Simulation summary

hexagonal La2O3 (No. 164), Si-H pair (Si_La–H_i), Cs geometry, charge q = 0 by RPBE at r²SCAN's lattice → average H–La bond length (3 bonds of the defect H, 70-site supercell, single k-point) 2.490 Å, average Si–O bond length (4 bonds of the defect Si, 70-site supercell, single k-point) 1.666 Å